First-principles data

r2SCAN+U gives V3CoO6 (space group P1) a heat of formation of -2.25 eV/atom.
DFT (r2SCAN) gives Co2EuP2 (space group I4/mmm) a bulk modulus B_0 of 87 GPa.
evGW0 from r2SCAN gives chalcopyrite-type ZGP a minimum vertical QP gap in eigenvalue-only self-consistent GW with fixed W (evGW0) of 2.15 eV. As measured, it has a smallest direct gap of 2.37 eV (chalcopyrite, 298 K).
HSEsol predicts that tetragonal AGS has a calculated minimum direct band gap of 2.18 eV, a ρ of 4.79 g/cm³ and a formation energy with respect to competing phases of -89 meV atom⁻¹. When AgGaS2 (I-42d) is measured, the band gap is 2.7 eV (chalcopyrite, 298 K) and the density is 4.58 g/cm³.
r2SCAN+U predicts that Pa2FeO6 (space group P42/mnm) has a cell volume per atom of 14.3 A^3/atom.
DFT (r2SCAN) gives LaSbOSe2 (space group P2/c) an ε_∞ (r2SCAN) of 9.19.
DFT (r2SCAN) predicts that yttrium selenide fluoride (YSeF) (space group I4/m) has a calculated band-gap energy of 2.67 eV.
r2SCAN+rVV10 predicts that TiICl2 (space group C2/m) has a magnetization M of 0.25 μ_B/atom.